Relaxed structures from a DFT study of these cases:
- the reaction Zr(acac)2* + F* + Hacac(g) → Zr(acac)3* + HF(g) at a top Zr atom (originally bonded to 6 F) on amorphous ZrF4
- the reaction Zr(acac)3* + F* → Zr vacancy + ZrF(acac)3(g) at a top Zr atom (originally bonded to 6 F) on amorphous ZrF4
- the reaction Zr* + 4 F* → Zr vacancy + ZrF4(g) at a top Zr atom (originally bonded to 6 F) on amorphous ZrF4
- the reaction Zr* + 4 F* + 3 Hacac(g) → Zr vacancy + ZrF(acac)3(g) + 3 HF(g) at a top Zr atom (originally bonded to 6 F) on amorphous ZrF4
- the reaction Zr(acac)2* + F* + Sn(acac)2(g) → Zr(acac)3* + SnF(acac)(g) at a top Zr atom (originally bonded to 6 F) on amorphous ZrF4
- the reaction Zr* + 4 F* + 3 Sn(acac)2(g) → Zr vacancy + ZrF(acac)3(g) + 3 SnF(acac)(g) at a top Zr atom (originally bonded to 6 F) on amorphous ZrF4
- a top Zr atom (originally bonded to 6 F) carrying 2 acac (the surface has 2 F fewer) on amorphous ZrF4
- a top Zr atom (originally bonded to 6 F) carrying 3 acac (the surface has 3 F fewer) on amorphous ZrF4

They can include metastable forms and reference structures, such as a clean host or a free molecule. Learned potentials proposed many of the starting structures, and made any amorphous part.

A slab (C15F81H21O6Zr21), relaxed in r2SCAN+rVV10 with the first 29 atoms held:
144
Lattice="11.8 0 0 0 11.8 0 0 0 32.5" pbc="T T F"
F 5.17 3.667 6
F 0.532 4.225 6.299
F 5.885 0.834 6.603
F 3.021 1.759 6.646
F 0.841 9.251 6.901
F 9.832 0.775 7.142
Zr 4.769 2.257 7.186
F 8.232 7.753 7.41
F 10.081 3.403 7.685
F 5.358 6.38 7.696
F 0.776 6.566 7.722
Zr 11.765 4.638 8.037
F 10.121 5.927 7.964
F 6.467 2.883 8.49
F 3.026 7.664 8.563
Zr 1.106 8.451 8.568
F 0.235 2.608 8.72
F 3.941 3.478 8.74
F 10.767 8.273 8.673
F 2.725 10.107 8.707
Zr 10.246 1.605 8.767
F 4.37 0.72 8.857
F 1.751 4.505 8.991
F 11.655 0.06 9.06
Zr 8.93 7.241 9.077
F 4.989 9.115 9.229
Zr 4.928 7.051 9.395
F 8.822 0.213 9.552
F 8.221 5.291 9.582
F 6.933 7.454 9.726
F 8.914 2.829 9.794
F 8.548 9.292 9.767
Zr 4.124 10.895 9.954
F 6.302 10.943 10.046
F 11.149 4.866 10.098
F 5.755 5.204 10.112
F 0.646 9.707 10.089
F 3.415 5.951 10.186
F 0.783 7.103 10.239
Zr 7.031 3.521 10.341
F 2.228 11.699 10.535
Zr 3.157 3.946 10.623
F 10.879 1.407 10.854
F 2.184 2.346 10.902
F 5.035 3.021 10.862
F 9.961 7.058 10.882
F 7.067 1.658 10.994
Zr 8.105 10.828 11.071
Zr 0.287 11.547 11.102
F 10.282 10.596 11.153
F 3.473 9.512 11.325
F 1.455 4.798 11.526
F 4.995 7.532 11.468
F 4.46 0.23 11.612
Zr 11.619 6.071 11.786
F 7.63 4.081 12.182
F 2.414 7.29 12.311
F 8.304 9.229 12.328
F 8.892 0.371 12.391
F 3.88 4.542 12.47
F 9.987 5.012 12.489
F 0.814 10.211 12.527
F 6.602 11.089 12.5
F 0.698 0.979 12.71
F 11.585 7.916 12.678
F 8.078 6.643 13.06
Zr 3.894 8.275 13.082
F 5.094 2.366 13.418
F 4.398 10.219 13.54
F 0.323 5.519 13.609
F 6.052 8.439 13.603
Zr 5.216 0.409 13.682
F 9.158 2.624 13.906
F 10.538 10.844 13.917
F 3.147 0.579 13.964
F 2.755 2.915 14.132
Zr 8.445 4.742 14.119
F 6.225 4.764 14.138
F 4.394 6.636 14.061
F 7.148 1.061 14.252
Zr 7.936 8.338 14.341
F 2.323 8.919 14.288
Zr 0.184 9.288 14.422
Zr 9.17 0.582 14.499
F 9.954 8.422 14.529
Zr 4.216 4.384 14.649
F 8.181 10.479 14.556
Zr 1.378 1.462 14.711
F 2.415 5.337 14.652
F 0.498 3.33 14.849
F 1.116 11.165 14.83
F 11.074 1.206 15.021
F 10.223 5.069 15.041
F 0.535 7.395 15.069
F 8.118 6.483 15.358
F 5.204 11.696 15.508
F 7.979 3.875 15.768
Zr 0.57 5.313 15.811
O 4.79 2.884 15.927
F 7.17 8.677 16.062
O 4.564 5.507 16.323
F 11.551 9.608 16.25
F 8.825 0.596 16.362
F 1.814 1.262 16.535
O 2.31 3.941 16.693
O 1.951 6.414 16.951
O 11.116 6.552 17.036
O 11.451 3.959 17.148
H 6.167 0.975 17.193
H 7.005 2.508 17.21
C 4.898 2.666 17.202
C 4.838 6.124 17.402
H 6.823 6.825 17.426
C 6.147 1.977 17.626
H 6.692 5.081 17.565
H 8.893 8.029 17.583
H 9.405 2.166 17.752
C 2.701 3.657 17.859
C 6.246 6.02 17.89
C 10.195 6.386 17.895
C 2.553 7.064 17.853
C 10.471 3.971 17.974
H 1.147 8.642 18.033
C 3.944 3.039 18.127
C 3.924 6.917 18.107
C 9.823 5.131 18.382
C 9.532 7.636 18.378
C 10.053 2.638 18.495
H 10.919 1.985 18.607
H 10.288 8.398 18.569
H 6.226 1.908 18.709
C 1.73 7.995 18.692
H 1.242 4.848 18.912
H 4.325 7.465 18.95
H 6.304 6.131 18.972
C 1.834 3.947 19.053
H 9.022 5.059 19.103
H 4.16 2.814 19.162
H 1.138 3.114 19.181
H 1.008 7.41 19.271
H 8.923 7.464 19.263
H 9.503 2.717 19.431
H 2.336 8.591 19.369
H 2.437 4.031 19.955

A slab (C15F81H21O6Zr21), relaxed in r2SCAN+rVV10 with the first 29 atoms held:
144
Lattice="11.8 0 0 0 11.8 0 0 0 32.5" pbc="T T F"
F 5.17 3.667 6
F 0.532 4.225 6.299
F 5.885 0.834 6.603
F 3.021 1.759 6.646
F 0.841 9.251 6.901
F 9.832 0.775 7.142
Zr 4.769 2.257 7.186
F 8.232 7.753 7.41
F 10.081 3.403 7.685
F 5.358 6.38 7.696
F 0.776 6.566 7.722
Zr 11.765 4.638 8.037
F 10.121 5.927 7.964
F 6.467 2.883 8.49
F 3.026 7.664 8.563
Zr 1.106 8.451 8.568
F 0.235 2.608 8.72
F 3.941 3.478 8.74
F 10.767 8.273 8.673
F 2.725 10.107 8.707
Zr 10.246 1.605 8.767
F 4.37 0.72 8.857
F 1.751 4.505 8.991
F 11.655 0.06 9.06
Zr 8.93 7.241 9.077
F 4.989 9.115 9.229
Zr 4.928 7.051 9.395
F 8.822 0.213 9.552
F 8.221 5.291 9.582
F 6.932 7.456 9.735
F 8.909 2.825 9.787
F 8.544 9.295 9.764
Zr 4.117 10.898 9.966
F 11.18 4.889 10.101
F 5.766 5.206 10.111
F 0.639 9.703 10.091
F 6.291 10.954 10.051
F 3.42 5.926 10.154
F 0.807 7.112 10.241
Zr 7.027 3.524 10.334
F 2.225 11.676 10.546
Zr 3.138 3.922 10.61
F 2.148 2.318 10.761
F 10.872 1.401 10.856
F 5.026 3.018 10.861
F 9.987 7.048 10.875
F 7.057 1.667 10.999
Zr 8.097 10.833 11.067
Zr 0.276 11.54 11.095
F 10.273 10.585 11.151
F 3.489 9.509 11.344
F 1.464 4.777 11.535
F 4.967 7.503 11.488
F 4.44 0.225 11.646
Zr 11.667 6.096 11.802
F 7.693 4.112 12.144
F 2.382 7.289 12.303
F 8.253 9.23 12.319
F 8.879 0.39 12.364
F 3.925 4.607 12.414
F 10.076 4.993 12.505
F 0.826 10.219 12.53
F 6.587 11.091 12.504
F 0.727 0.976 12.682
F 11.576 7.945 12.69
F 8.166 6.685 13.033
Zr 3.87 8.251 13.105
F 5.113 2.397 13.42
F 2.573 2.816 13.638
F 0.447 5.612 13.635
F 4.413 10.195 13.581
Zr 5.235 0.398 13.712
F 6.006 8.344 13.657
F 9.199 2.673 13.882
F 10.536 10.886 13.852
F 3.226 0.563 14.127
F 6.27 4.777 14.057
Zr 8.474 4.806 14.071
F 4.231 6.609 14.141
F 7.158 1.13 14.194
F 2.287 8.911 14.297
Zr 7.915 8.38 14.353
Zr 0.144 9.338 14.417
Zr 9.175 0.632 14.475
Zr 4.27 4.255 14.516
F 9.924 8.464 14.51
F 8.178 10.532 14.516
Zr 1.38 1.522 14.645
F 2.425 4.944 14.796
F 1.129 11.203 14.842
F 0.457 3.362 14.865
F 11.095 1.217 14.976
F 10.218 5.371 14.994
F 0.423 7.471 15.155
F 7.989 6.518 15.321
F 5.373 11.651 15.523
F 4.21 2.744 15.712
F 8.038 3.931 15.72
Zr 0.481 5.336 15.863
F 7.243 8.767 16.096
F 11.413 9.745 16.207
F 8.839 0.627 16.329
O 4.718 5.179 16.307
O 1.93 1.501 16.536
O 2.185 6.407 16.68
H 2.289 9.351 16.887
O 10.941 3.958 16.961
C 5.058 6.145 17.076
O 1.58 4.024 17.153
H 7.028 5.322 17.211
C 2.856 7.338 17.19
H 3.833 11.62 17.186
O 11.365 6.533 17.31
C 4.247 7.233 17.398
C 2.154 8.578 17.649
C 2.558 1.435 17.671
H 8.518 2.669 17.748
C 6.393 6.023 17.743
H 6.884 6.993 17.813
H 1.088 8.396 17.758
H 9.565 8.435 17.772
C 10.08 4.083 17.877
C 3.154 0.115 17.991
H 4.719 8.027 17.962
H 2.349 11.181 18.028
C 10.342 6.495 18.093
H 10.064 1.976 18.205
C 2.087 3.775 18.269
C 9.412 2.835 18.354
C 9.711 5.319 18.441
C 2.63 2.498 18.541
C 9.893 7.82 18.614
H 2.59 8.956 18.573
H 6.23 5.647 18.759
H 3.688 0.125 18.938
H 10.734 8.347 19.069
H 8.905 5.344 19.159
H 1.261 5.487 19.236
H 3.019 5.459 19.15
C 2.133 4.839 19.322
H 9.081 7.725 19.332
H 9.112 2.92 19.398
H 3.129 2.342 19.486
H 2.198 4.412 20.321

A slab (C15F81H21O6Zr21), relaxed in r2SCAN+rVV10 with the first 29 atoms held:
144
Lattice="11.8 0 0 0 11.8 0 0 0 32.5" pbc="T T F"
F 5.17 3.667 6
F 0.532 4.225 6.299
F 5.885 0.834 6.603
F 3.021 1.759 6.646
F 0.841 9.251 6.901
F 9.832 0.775 7.142
Zr 4.769 2.257 7.186
F 8.232 7.753 7.41
F 10.081 3.403 7.685
F 5.358 6.38 7.696
F 0.776 6.566 7.722
Zr 11.765 4.638 8.037
F 10.121 5.927 7.964
F 6.467 2.883 8.49
F 3.026 7.664 8.563
Zr 1.106 8.451 8.568
F 0.235 2.608 8.72
F 3.941 3.478 8.74
F 10.767 8.273 8.673
F 2.725 10.107 8.707
Zr 10.246 1.605 8.767
F 4.37 0.72 8.857
F 1.751 4.505 8.991
F 11.655 0.06 9.06
Zr 8.93 7.241 9.077
F 4.989 9.115 9.229
Zr 4.928 7.051 9.395
F 8.822 0.213 9.552
F 8.221 5.291 9.582
F 6.943 7.478 9.729
F 8.907 2.822 9.79
F 8.58 9.295 9.772
Zr 4.147 10.896 9.946
F 11.139 4.892 10.097
F 5.818 5.223 10.079
F 3.451 5.862 10.082
F 0.655 9.725 10.082
F 6.33 10.93 10.051
Zr 7.022 3.534 10.32
F 0.788 7.132 10.253
F 2.078 2.28 10.442
F 2.287 11.651 10.603
Zr 3.101 3.87 10.687
F 10.882 1.414 10.858
F 5.039 3.056 10.924
F 9.952 7.077 10.895
F 7.054 1.677 11.026
Zr 8.136 10.819 11.07
Zr 0.32 11.582 11.089
F 10.315 10.618 11.159
F 3.594 9.579 11.422
F 1.452 4.867 11.51
F 5.002 7.535 11.478
F 4.554 0.273 11.6
Zr 11.604 6.097 11.761
F 7.669 4.09 12.158
F 4.232 5.042 12.28
F 2.477 7.326 12.314
F 8.347 9.234 12.342
F 8.903 0.37 12.39
F 10.019 4.964 12.466
F 0.845 10.229 12.512
F 6.621 11.039 12.515
F 0.749 1.025 12.696
F 2.944 3.123 12.678
F 11.587 7.948 12.682
F 8.219 6.705 13.047
Zr 3.96 8.262 13.123
F 5.225 2.467 13.63
F 0.334 5.582 13.589
F 6.087 8.36 13.609
Zr 5.266 0.406 13.653
F 3.182 0.672 13.724
F 4.489 10.225 13.701
F 9.228 2.625 13.875
F 10.6 10.86 13.902
Zr 8.455 4.803 14.046
F 6.279 4.866 14.039
F 7.181 1.025 14.232
Zr 4.209 4.3 14.183
F 4.288 6.68 14.282
F 2.355 8.925 14.293
Zr 7.98 8.38 14.371
Zr 0.225 9.311 14.392
Zr 9.255 0.622 14.478
F 2.398 5.036 14.467
F 8.243 10.502 14.547
F 0.626 3.306 14.644
F 9.991 8.452 14.599
Zr 1.5 1.474 14.679
F 1.244 11.19 14.774
F 11.172 1.206 14.995
F 10.207 5.348 14.972
F 3.18 2.696 15.13
F 0.517 7.422 15.091
F 8.006 6.503 15.339
F 5.058 0.185 15.529
F 8.028 3.874 15.669
Zr 0.521 5.288 15.746
F 7.212 8.749 16.079
O 4.61 4.689 16.161
F 11.649 9.689 16.23
F 8.892 0.595 16.331
O 1.69 1.233 16.637
O 2.253 6.248 16.555
O 10.983 3.885 16.812
H 2.664 9.062 16.81
O 1.583 3.894 17.039
C 5.021 5.495 17.078
H 7.138 5.479 17.147
O 11.455 6.46 17.232
C 3.032 7.018 17.168
C 4.359 6.654 17.473
C 2.513 8.345 17.623
H 3.536 11.374 17.571
H 8.605 2.566 17.661
C 10.141 4.009 17.746
H 9.686 8.381 17.664
C 2.25 1.224 17.803
H 6.389 4.049 17.823
C 6.3 5.133 17.756
H 1.44 8.291 17.804
C 10.409 6.423 17.986
H 10.165 1.91 18.116
H 4.903 7.306 18.142
H 1.922 10.969 18.147
C 1.916 3.64 18.217
C 2.736 11.69 18.248
C 9.5 2.761 18.255
C 9.769 5.246 18.31
C 9.959 7.745 18.51
H 3.051 8.717 18.494
C 2.355 2.345 18.595
H 6.369 5.592 18.741
H 8.962 5.265 19.026
H 1.074 5.425 19.033
H 10.787 8.248 19.014
H 2.814 5.258 19.25
H 9.11 7.653 19.183
H 9.209 2.862 19.3
C 1.865 4.713 19.264
H 3.109 11.703 19.269
H 2.751 2.216 19.593
H 1.726 4.294 20.259

A slab (C15F81H21O6Zr21), relaxed in r2SCAN+rVV10 with the first 29 atoms held:
144
Lattice="11.8 0 0 0 11.8 0 0 0 32.5" pbc="T T F"
F 5.17 3.667 6
F 0.532 4.225 6.299
F 5.885 0.834 6.603
F 3.021 1.759 6.646
F 0.841 9.251 6.901
F 9.832 0.775 7.142
Zr 4.769 2.257 7.186
F 8.232 7.753 7.41
F 10.081 3.403 7.685
F 5.358 6.38 7.696
F 0.776 6.566 7.722
Zr 11.765 4.638 8.037
F 10.121 5.927 7.964
F 6.467 2.883 8.49
F 3.026 7.664 8.563
Zr 1.106 8.451 8.568
F 0.235 2.608 8.72
F 3.941 3.478 8.74
F 10.767 8.273 8.673
F 2.725 10.107 8.707
Zr 10.246 1.605 8.767
F 4.37 0.72 8.857
F 1.751 4.505 8.991
F 11.655 0.06 9.06
Zr 8.93 7.241 9.077
F 4.989 9.115 9.229
Zr 4.928 7.051 9.395
F 8.822 0.213 9.552
F 8.221 5.291 9.582
F 6.942 7.458 9.725
F 8.897 2.824 9.794
F 8.574 9.279 9.768
Zr 4.146 10.894 9.972
F 11.134 4.847 10.086
F 5.766 5.195 10.066
F 3.421 5.888 10.104
F 0.65 9.715 10.078
F 6.322 10.94 10.075
F 0.788 7.074 10.232
Zr 7.021 3.55 10.326
F 2.115 2.301 10.617
Zr 3.112 3.911 10.617
F 2.282 11.65 10.572
F 10.891 1.431 10.855
F 4.99 3.038 10.912
F 9.971 7.072 10.896
F 7.043 1.747 11.09
Zr 8.14 10.797 11.084
Zr 0.317 11.585 11.088
F 10.312 10.621 11.152
F 3.661 9.554 11.447
F 1.448 4.799 11.526
F 4.991 7.43 11.45
F 4.511 0.252 11.65
Zr 11.588 6.046 11.769
F 7.534 4.274 12.153
F 8.901 0.442 12.325
F 3.993 4.751 12.39
F 2.618 7.254 12.351
F 8.358 9.288 12.368
F 9.977 4.949 12.455
F 0.847 10.218 12.481
F 6.649 11.106 12.527
F 0.844 1.007 12.635
F 0.031 7.85 12.645
F 8.313 6.727 13.145
Zr 4.066 8.233 13.162
F 2.515 3.029 13.319
F 6.195 8.318 13.34
F 0.314 5.493 13.617
Zr 5.283 0.384 13.722
F 5.038 2.426 13.675
F 4.561 10.203 13.745
F 10.617 11.002 13.837
F 9.044 2.785 13.856
F 3.236 0.625 13.967
Zr 8.333 4.849 14.088
F 7.198 1.123 14.223
F 6.202 4.589 14.235
F 10.096 8.573 14.173
F 2.381 8.932 14.245
F 4.434 6.591 14.252
Zr 0.236 9.364 14.348
Zr 9.266 0.687 14.388
Zr 4.039 4.272 14.419
Zr 7.972 8.44 14.522
F 8.255 10.598 14.592
F 11.143 1.485 14.658
Zr 1.523 1.596 14.656
F 1.167 11.267 14.733
F 2.373 5.291 14.772
F 10.083 5.539 14.894
F 0.707 3.478 15.091
F 0.589 7.445 15.179
F 7.654 6.448 15.319
F 5.277 0.123 15.599
F 3.263 2.753 15.554
F 6.472 8.855 15.686
Zr 0.245 5.444 15.768
O 8.316 3.96 15.973
F 11.565 9.721 16.158
F 9.101 0.692 16.281
O 4.521 4.87 16.375
O 8.949 8.5 16.353
F 1.42 1.284 16.53
H 6.841 1.667 16.698
H 6.043 3.225 16.872
C 8.176 3.272 17.039
O 11.084 4.087 17.002
H 6.894 5.613 17.11
O 1.738 5.847 17.149
O 10.849 6.668 17.062
C 4.766 5.821 17.189
C 6.853 2.608 17.255
C 2.469 6.845 17.513
H 0.887 8.296 17.458
C 3.857 6.819 17.569
C 8.862 8.726 17.6
H 7.041 9.827 17.59
H 8.493 10.799 17.682
C 6.117 5.85 17.829
C 10.557 3.342 17.885
C 9.194 3.042 17.973
C 1.78 8.069 18.033
H 2.445 8.931 18.027
H 4.305 7.665 18.073
C 8.028 9.881 18.052
C 10.474 6.937 18.241
H 6.683 2.371 18.304
H 6.323 6.816 18.285
H 0.145 1.837 18.353
C 9.549 7.947 18.537
H 6.131 5.088 18.616
H 8.919 2.391 18.791
C 11.502 2.703 18.855
H 0.522 3.381 19.09
H 0.223 5.75 19.139
H 1.466 7.888 19.066
H 7.949 9.927 19.137
C 11.046 6.154 19.394
H 10.378 5.316 19.614
H 9.378 8.166 19.582
H 11.003 2.371 19.763
H 11.11 6.767 20.292
